Simulation summary

Formula	System	Theory	Remark	Mn–Zn nearest-neighbour bond length for charge +1 [Å]	Mn–Zn nearest-neighbour bond length for charge 0 [Å]
sphalerite zinc telluride	interstitial Mn	r2SCAN+rVV10	the guest may have taken a host atom's site	2.50	2.54